First-principles data

HSE06 hybrid DFT run on A15 IrV₃ (space group No. 223), +1.5% uniaxial strain along [001] finished: computed band gap = 0.00 eV [experiment: unstrained IrV3 (A15, Pm-3n): band gap 0 eV (a metal, no gap)]
HSE03 run on Au₃BaO₆Sr₂ (space group No. 12) (remark: doubtful: the run may have ended in a false, metastable or unconverged electronic or spin state) finished: computed band gap = 0.00 eV
r2SCAN+rVV10+SOC run on Al₂BaIrRh (space group No. 119), on the lattice of BaRhIrSn2 finished: computed band gap = 0.00 eV
r2SCAN+D3(BJ) run on F₆KNaTi (space group No. 149), +2% biaxial strain in the (10-10) plane finished: computed band gap = 5.62 eV